When Hg8 Pt1 [I4/mmm] is calculated with PET-OMAD-S (machine-learned potential) (remark: without LO-TO splitting), the highest-frequency Γ mode without LO–TO splitting is 96 cm-1. When Cd2 Ga1 Li1 Te4 [I-4] is calculated with DFT (LDA), the hole effective mass (harmonic mean over directions) is 0.249 mₑ, the G_H is 13.93 GPa, the E_VRH is 37.37 GPa, the elastic stiffness constant C11 is 52.22 GPa and the elastic stiffness constant C12 is 34.30 GPa.